With transition-state theory on r²SCAN+rVV10 (no better than guessing on published processes), we obtain for the initial uptake of MoO2Cl2 after the inhibitor 3-hexyne (100 Pa; a layer with a one-molecule gap in each cell wherever it stays) on Mo(110) (bare) vs. AlN(0001) (top Al atoms: 75% NH$_{2}$, 25% NH$_{3}$) (precursor pressure of 10 Pa) (remark: this method missed its lab check on sticking probabilities; first steps on ideal surfaces, not a film's selectivity; the limits are for a further step that takes 1 s or no time; this approach missed its lab check on selectivity; uptake on AlN is rough; uptake on Mo(110) may be too high) a lower bound on the base-10 logarithm of the uptake rate on Mo(110) relative to AlN at 250 °C of 2.1, a lower bound on the base-10 logarithm of the uptake rate on Mo(110) relative to AlN at 400 °C of 2.9, a lower bound on the base-10 logarithm of the uptake rate on Mo(110) relative to AlN at 550 °C of 3.4, an upper bound of log_10(r_Mo(110)/r_AlN), r = uptake rate, at 250 °C of 5.4, an upper bound of log_10(r_Mo(110)/r_AlN), r = uptake rate, at 400 °C of 5.5 and an upper bound of log_10(r_Mo(110)/r_AlN), r = uptake rate, at 550 °C of 5.5.